Computed values

## FeS (I-4m2)
r²SCAN+rVV10 results
maximum local magnetic moment: 3.08 Bohr magnetons
Js: 0.00 T
energetic preference for ferromagnetism over the lowest-lying alternative ordering: -264.7 meV per magnetic atom
lab value: FeS (hexagonal): ordered moment 4 μB (for Fe, neutron diffraction)